Calculated properties

At the r2SCAN+rVV10 level, a single Al adatom on W(110) under 1.5% of biaxial tension (remark: not checked against measurements) shows an activation energy for adatom hopping along the easiest direction of 0.610 eV.
According to DFT (r2SCAN), a vacant O lattice site in m-ZrO2 (O3c site, q = 0) (remark: a lower structure may have been missed; this charge state may not be the stable one) has a distance of the nearest zirconium neighbor from the vacancy center of 2.01 Å, a distance of the 2nd closest Zr atom from the vacancy site of 2.06 Å, a distance from the vacancy to the 3rd nearest Zr atom of 2.18 Å, a distance of the nearest oxygen neighbor from the vacancy center of 2.48 Å and a distance of the 2nd closest O atom from the vacancy site of 2.54 Å.
According to r2SCAN on HSE06 geometries, C on N's site next to Ga on Al's site in wurtzite AlN in P63mc (charge 0, spin 1/2, about C1 symmetry, nucleus: N with 4 Al at 1.89 to 1.91 Å, 3.11 Å from the atom with the most spin) has a C_Q(¹⁴N) of 0.34 MHz and a spin-up minus spin-down electron count in the atom's Voronoi cell of 0.051 electrons.
At the harmonic transition-state theory on optB88-vdW//rev-vdW-DF2 level, the reaction ZrCpCl3* → ZrCpCl2* + Cl* on Si-terminated ZrSi2(021) (axes c < a < b) (remark: the same calculation in rev-vdW-DF2 missed its lab check on barriers; the barrier may be too low, as DFT didn't follow the whole path) shows a log10 of the rate constant of the forward reaction in s⁻¹ at 200 °C of 11.1, a log10 of the rate constant of the forward reaction in s⁻¹ at 300 °C of 11.3, a log10 of the rate constant of the forward reaction in s⁻¹ at 400 °C of 11.5, a log10 k_b (s⁻¹ per site, unit coverages) at 300 °C of 3.7 and a log10 of the reactive sticking probability at 300 °C of 0.0.
According to DFT (r2SCAN), Y on V's site in V2N in P-31m (remark: not checked against measurements) has an Y impurity formation energy, referenced to bulk Y and bulk V of 2.35 eV.
At the PBEsol ΔSCF on r2SCAN+rVV10 geometries level, a surface Hf atom (bonded to 6 O, and to N of the adsorbate; 1.4 Å below the adsorbate-free surface's top heavy atom) beside intact adsorbed trisilylamine on clean m-HfO2(-111) (0.76 nm⁻² coverage) (remark: its lab check passed, but had no case like this; its calibration, in a metal, may not carry over; at best metastable, as a reacted form is lower; less sure for a transition metal in a compound) shows a Hf 4f7/2 core-level binding energy (CLBE, from the surface's pre-adsorption vacuum level, aligned to one measured peak) of 21.24 eV.
According to optB86b-vdW on r2SCAN geometries, the Sb_{Pt} defect in PtAl2 in No. 225 (rich limits from the elemental reference phases or the onset of spontaneous vacancy formation, neglecting secondary compound phases) (remark: not checked against measurements) has a dissolution energy of Sb from bulk Sb (Pt-rich) of 2.45 eV and a dissolution energy of Sb from bulk Sb (Al-rich) of -0.20 eV.
According to r2SCAN molecular dynamics, one impact of a neutral 25 eV Ar atom on bare Si(111), with adatoms and rest atoms (2×2) (0° incidence, line of flight 1.28 Å from Si located 1.3 Å under the top and 1.35 Å from Si located 1.8 Å under the top, surface temperature 0 K) (remark: one trajectory, not a mean) has a max. Ar depth relative to the highest host atom (positive below, negative above) of 3.28 Å, a minimum projectile–Si distance along the trajectory of 1.75 Å and a maximum recoil energy of any Si target atom of 4.23 eV.
According to HSE06 ΔSCF on r2SCAN+rVV10 geometries, an N atom (in C8H25N4Zr; bonded to 2 C and Zr; one of 3 alike) of reacted Zr(NMe2)4 (turned into C8H25N4Zr (with H from the slab, on O)) on Si0.5Ge0.5(100) with all dimers as OH–Si–Ge–H, alternating in orientation along the row (0.82 nm⁻² coverage) (remark: not checked against measurements; one random arrangement of the alloy; other products may be lower) has a N 1s XPS chemical shift referenced to nitrogen bonded to 2 C and Zr in gaseous tetrakis(dimethylamido)zirconium(IV) of -0.74 eV.
According to PBEsol on HSE06 geometries, the Pd_{Zn} defect in wurtzite ZnO (charge -1, spin 1/2, about Cs symmetry, nucleus: Zn with 4 O at 1.95 to 1.98 Å, 2.96 Å from the atom with the most spin, mean of 2 alike) (remark: the isotropic part lacks core polarization) has an isotropic hyperfine coupling constant of ⁶⁷Zn of -4.25 MHz and a ⁶⁷Zn dipolar hyperfine coupling T (A∥ = a_iso + 2T) of -0.92 MHz.
According to HSE06 on r2SCAN geometries, an O atom (neighbours Ga at 1.93 Å (which has 4 O), Ga at 1.93 Å (4 O), Zn at 2.08 Å (3 O), Zn at 2.23 Å (4 O); 4.88 Å from the defect) at an O vacancy holding one H (charge 0; as H on metal; the missing O was bonded to 1 Ga and 3 Zn; nearest metals Ga at 1.7 Å, Zn at 2.0 Å, Zn at 2.8 Å, Zn at 3.1 Å and Ga at 3.5 Å) in a-GaZnO (Ga:Zn = 1:2) (remark: not checked against measurements; a learned potential made the glass; the structure isn't a minimum in HSE06; it may ionize in a larger cell; this form is never the stable one in HSE06) has an oxygen-17 isotropic hyperfine coupling (HFC) of -110 MHz, a smallest-magnitude principal component of the oxygen-17 hyperfine interaction of -103 MHz, an intermediate-magnitude principal value of the ¹⁷O hyperfine tensor of -103 MHz and a principal ¹⁷O hyperfine coupling constant of largest magnitude of -125 MHz.
According to RPBE, a threefold-coordinated Ge atom with one dangling bond and three Ge neighbours, near the interface between GeO2 and Ge(001) (0.9 Å into the Ge from interface 1, total charge 0, reaction: Ge-H + NH3 → Ge-NH2 + H2) (remark: one path at one site in one model; a route with other bond changes is lower; an end point may not be fully relaxed; not checked against measurements) has a barrier for the forward reaction of 1.78 eV and a back-reaction barrier, E_b,rev of 1.65 eV.
According to hybrid DFT (HSE06), S on N's site next to interstitial H in BN in F-43m (charge +1, spin 1/2, about Cs symmetry, nucleus: H with 1 N at 1.03 Å and 1 B at 1.34 Å, part of the defect, 1.34 Å from the atom with the most spin) (remark: this charge is never the stable one) has a ¹H isotropic hyperfine coupling constant of -32.0 MHz, a T(¹H) (A∥ = A_iso + 2T) of 53.5 MHz, a spin-up minus spin-down electron count in the atom's Voronoi cell of 0.135 electrons, a s-projected spin magnetization within the atom's PAW sphere of -0.003 electrons and a l = 1 component of the spin population in the atom's PAW sphere of 0.043 electrons.
According to RPBE//rev-vdW-DF2, the bond-breaking step that turns adsorbed CH2N into adsorbed HCN plus hydrogen adatom on Co/Si-terminated CoSi2(110) has a transition-state energy relative to the adsorbed reactant of 1.18 eV.
According to HSE06 on r2SCAN geometries, an O atom (bonded to 4 In; 3.01 Å from the defect) at interstitial H (charge -1; as a hydroxyl; nearest metals Ga at 2.4 Å, In at 2.5 Å, In at 2.7 Å, In at 2.7 Å and In at 2.8 Å) in amorphous In-Ga oxide (In:Ga = 2:1) (remark: such values missed their lab check; a learned potential made the glass; metals trap two of the electrons, and in HSE06 such forms are almost never as stable as charge +1) has a ¹⁷O QCC (C_Q) of -2.10 MHz.
At the DFT (r2SCAN) level, a regular Si-Si bond with added NH near the interface of SiO2 on Si0.75Ge0.25(001) strained to Si (1.6 Å into the Si0.75Ge0.25 from interface 1) (remark: one site in one model; shallow levels aren't counted; a lower structure may be missing) shows a charge state stable throughout the band gap of Si0.75Ge0.25 of 0.00 e.
According to RPBE, diffusion of the pair of substitutional O and a vacancy on N sites along the Σ17 (410)[001] symmetric tilt grain boundary in rock-salt TiN (remark: not checked against measurements) has a migration barrier along [001] of 2.44 eV, a migration barrier along [1-40] of 2.88 eV, an excess migration barrier over bulk for the easiest direction of -0.57 eV and a migration barrier in the easiest direction minus the bulk's, plus the segregation energy of -0.65 eV.
At the DD-PBE0 on HSE06 geometries level, the Os_{Ti} defect in rutile TiO2 (charge 0, spin 1, about D2h symmetry, nucleus: O with 3 Ti at 1.94 to 1.98 Å, 4.59 Å from the atom with the most spin, mean of 8 alike) shows a ¹⁷O isotropic hyperfine coupling constant of -0.11 MHz, an A_dip(¹⁷O) (A∥ = A_iso + 2A_dip) of -0.27 MHz, a ¹⁷O quadrupole coupling constant of 1.48 MHz and a spin-up minus spin-down electron count in the atom's Voronoi cell of 0.002 electrons.
According to DD-PBE0 on r2SCAN geometries, an extra strontium atom in porous organosilicate glass (SiCOH) with a 2:3 methyl-to-Si ratio (defect charge +2, ensemble average over cells) (remark: not checked against measurements; the glass is a bond-switching model) has an overall barrier to travel 10 Å from the most stable position of 1.36 eV.
According to r2SCAN+rVV10, the band of the antisymmetric deformation of CH3 bonded to Si (6 modes per cell) at the reacting site before the step SiMe3* → SiMe2* + Me* (earlier: SiMe3(NMe2) dissociates at its bond to NMe2) on adsorbate-free Ir(111) (1.0 nm² per periodic cell) (remark: such values missed their lab check in r2SCAN+rVV10) has a harmonic band position averaged over modes with intensities as weights of 1433 cm-1 and a vibrational wavenumber in the harmonic approximation with hydrogen exchanged for deuterium of 1033 cm-1.
At the RPBE level, Mo substituting for Cu at the Σ5 (310)[001] symmetric tilt grain boundary in fcc Cu (one Mo atom per 0.20 nm² of boundary, pulled along its normal at 0 K with the lateral lattice held, 40-site bicrystal 3.6 Å across at its narrowest with boundaries 12 Å apart, strain counted from the clean bicrystal's length, tension positive) (remark: not fully relaxed) shows a stress along the loading direction at 21.75% strain of 11.5 GPa, a stress along the loading direction at 22.5% strain of 11.6 GPa and a stress along the loading direction at 24% strain of 11.5 GPa.
According to CCSD(T)//ωB97X-D3(BJ), the gas-phase dissociative electron attachment e⁻ + LaH(NMe2)2 → La(NMe2)2 + H⁻ (remark: not checked against measurements) has a 0 K thermochemical limit for the reaction of 2.12 eV.
At the ωB97M-V/SMD//B3LYP-D4 level, Si-N bond cleavage in Si(NHSiH3)2(OH)-NHSiH3 (silicon nitride cluster model) by H2O2 in water, O-O bond of H2O2 retained (1 M etchant, 3 more waters treated explicitly, associative channel) (remark: this method missed its lab check; the change with temperature is unreliable; ωB97M-V's Si-N barriers are far below those from measured etch rates) shows a Gibbs energy of activation at 80 °C taken as the largest increase from the reactants or any preceding minimum of 107.1 kJ/mol and a log₁₀(k_TST/s⁻¹) per bond (80 °C, [etchant] = 1 M) of -3.0.
According to r2SCAN ΔSCF on HSE06 geometries, an O atom (bonded to 1 Si at 1.62 Å and 2 Hf at 2.21 to 2.30 Å; 2.2 Å from the defect's centre; 5.3 Å into the amorphous HfSiO4 from the interface) at an O vacancy (charge 0; 5.7 Å into the amorphous HfSiO4 from the interface) in a stack of HfSiO4/Si(001) (remark: atoms' shifts narrowly missed their lab check; one small model of the interface) has a ΔE_B(O 1s) relative to the same atom in the defect-free system of 0.04 eV.
According to r2SCAN ΔSCF on r2SCAN+rVV10 geometries, a C atom (bonded to H, C and S, and to Ge of the surface; one of 2 alike) of intact adsorbed thiophene on clean (100) surface of germanium with p(2×2) ordering of buckled dimers (0.78 nm⁻² coverage) (remark: not checked against measurements) has a core-level C 1s binding-energy shift (relative to C bonded to H, C and S in gaseous thiophene) of -1.22 eV, an initial-state part of the C 1s shift (relative to C bonded to H, C and S in gaseous thiophene) of 1.07 eV and a final-state (screening) part of the C 1s shift (relative to C bonded to H, C and S in gaseous thiophene) of -2.29 eV.
According to HSE06-D3(BJ)//r2SCAN+rVV10, the etch step (*O)3Si(NH2) + HF(g) → (*O)3SiF + NH3(g) (HF replacing NH2) on α-cristobalite SiO2(101) with 4.9 NH2 per nm² (1.63 nm² cell) (remark: the surface is metastable, as it has a lower form) has a calculated pre-reaction bandgap of the thin slab with surface states of 6.05 eV, a vacuum-aligned HOMO level of the starting slab of -6.70 eV, a lowest unoccupied level of the slab relative to the vacuum level before reaction of -0.64 eV, a calculated HOMO–LUMO gap of the thin slab after the step (including surface states, any gaseous product removed) of 5.90 eV, a highest occupied energy level of the slab relative to vacuum after the reaction step and removal of any gaseous product of -6.74 eV and an E_LUMO − E_vac of the slab (after the step, any gaseous product desorbed) of -0.84 eV.
At the HSE06 on r2SCAN+rVV10 geometries level, t-phase ZrO2 (P42/nmc) anion-doped with Se on 3.12% of the anion sublattice (Zr32O62Se2 periodic cell, no epitaxial constraint, relaxed lattice) (remark: the same calculation in r2SCAN+rVV10 missed its lab check; the tetragonal cell is distorted, and is tetragonal only on average) shows a ΔE relative to the polar Pca2_1 phase of 15.7 meV per formula unit.
At the r2SCAN+rVV10 level, the band of the rock of CH3 bonded to C (mixed with the twist of CH2 bonded to C and Zn; twist of CH2 bonded to C and Rh; the highest in wavenumber of 4 such; 2 modes per cell) at the reacting site after the step ZnEt2 → ZnEt* + Et* on adsorbate-free Rh(111) (1.0 nm² per periodic cell) (remark: such values missed their lab check in r2SCAN+rVV10; the product may have lower forms) shows a harmonic band position averaged over modes with intensities as weights of 1223 cm-1 and a vibrational wavenumber in the harmonic approximation with hydrogen exchanged for deuterium of 965 cm-1.
According to RPBE//r2SCAN+rVV10, the clean rutile SnO2(110) surface with 3.1 H nm⁻² adsorbed (1.29 nm² slab cell) (remark: a rebuilt layer, which a real surface needn't reach; electrons probably enter the slab's conduction band, so it's sensitive to the cell and method; sensitive to the slab's thickness) has a vacuum potential energy step change from the unmodified surface, relative to the deep-slab potential of -1.72 eV.
According to HSE06 at r2SCAN's lattice, B_{Si}–B_{Si} in 4H-SiC (4H polytype, charge 0, C1 symmetry, local vibrational mode: the 2nd highest of 4, mostly of atoms other than the defect's B and B, in a phonon gap) (remark: its lab check passed, but had no case like this) has an ω_harm of 722 cm-1.
At the LC-ωPBE-D3(BJ)/SMD//B3LYP-D4 level, aqueous W-O scission with HBr as the etching species (WO2(OH)-OWO2OH cluster for WO3) (1 M preassembled etchant plus 3 more explicit water molecules, initial binding of the incoming ligand at the metal, not the lowest channel identified) (remark: this method missed its lab check; the metal has fewer neighbors than in many solids, so may react far more easily than its film; the metal may hold too few waters; ωB97M-V's barriers on metals are below measured ones; forms with a further bridge, which can be much lower, were left out) shows a Gibbs energy of activation at 25 °C taken as the largest increase from the reactants or any preceding minimum of 60.8 kJ/mol.
At the HSE06 on r2SCAN geometries level, an O atom (bonded to 1 In and 2 Zn; 3.12 Å from the defect) at an O vacancy holding one H (charge -1; as H on metal; the missing O was bonded to 1 In and 2 Zn; nearest metals Zn at 1.8 Å, In at 2.4 Å, Zn at 2.4 Å, In at 3.4 Å and Zn at 3.7 Å) in a-InZnO (In:Zn = 1:1) (remark: such values missed their lab check; a learned potential made the glass; it may ionize in a larger cell; metals trap two of the electrons, and in HSE06 such forms are almost never as stable as charge +1) shows a ¹⁷O QCC (C_Q) of -3.55 MHz.